Calculated properties

Compound  System  Method  Remark  Initial-state O 1s binding-energy shift (relative to its element's mean in the defect-free film) [eV]  Initial-state O 1s binding-energy shift (relative to the same atom without the defect) [eV]
amorphous InGaZnO4 (cooled at 270 K/ps)  O atom (bonded to 2 In and 2 Zn; 2.72 Å from the defect) at an O vacancy holding one H (charge +1; as H on metal; the missing O was bonded to 1 In and 2 Zn; nearest metals Zn at 1.8 Å, In at 2.2 Å, Zn at 2.3 Å, In at 2.8 Å and Ga at 3.1 Å)  r2SCAN meta-GGA  not checked against measurements; a learned potential made the glass; includes a lasting rearrangement of the glass; without the cell's charged background, about 0.2 eV higher per unit of positive charge; with the core hole its sign may differ  0.32  0.58